DFT results

monoclinic CoNi4Be8 (space group C2/m, no. 12) by r²SCAN, harmonic -> maximum phonon wavenumber at the r2SCAN level 630 1/cm, r2SCAN minimum phonon frequency ω_min over cell-doubling modes (< 0 if imaginary) 88 1/cm, first phonon band gap edge ratio from r2SCAN (upper/lower, 1 when there is no gap) 1.07, r2SCAN harmonic volumetric specific heat at 298 K 3.61 MJ/(m³·K)